1. W-Pd-Ga compound WPd12Ga3 (P4/mmm, No. 123): r2SCAN electronic density of states N(EF) with SO coupling 0.49 per eV per atom
2. titanium aluminum germanide (TiAlGe) (Cmcm, No. 63): r2SCAN g(EF) 0.39 per eV per atom
3. Pt-In-Bi compound Pt6InBi (P4/mmm, No. 123): r2SCAN electronic density of states N(EF) with SO coupling 0.42 per eV per atom
4. C9H13NO2S (P21, No. 4): r2SCAN+rVV10 shifted to the HSE06 gap refractive index extrapolated to infinite wavelength 1.72, electronic dielectric constant 2.95, refractive index at a wavelength of 589 nm 1.75, birefringence Δn at long wavelengths 0.223, double refraction for 589 nm light 0.252, Vd 29
5. Mg-Pd-Zn compound Mg2Pd8Zn (P4/mmm, No. 123): r2SCAN real part of the dielectric function at 633 nm -5.0, ε2 at 633 nm 18
6. cobalt hafnium sulfide (CoHf3S6) (R-3, No. 148): r2SCAN plasma energy 2.45 eV, Fermi velocity vF (rms) 3.76 ×10⁵ m/s, resistivity–mean free path product (ρλ) 33.1 ×10⁻¹⁶ Ω m², min. plasma freq. 1.16 eV, Drude plasma energy (maximum over directions) 2.89 eV, ρλ product along the best axis 24.2 ×10⁻¹⁶ Ω m²
7. glaserite-type K3ScV2O8: r2SCAN shear modulus 33.8 GPa, modulus of elasticity 84.5 GPa, Poisson's ratio (μ) 0.25, density ρ 3.06 g/cm3, bulk modulus under hydrostatic loading 54.8 GPa, universal anisotropy 1.5
8. CsSrPSe4 (P21/m): HSE06 calculated Eg 2.5 eV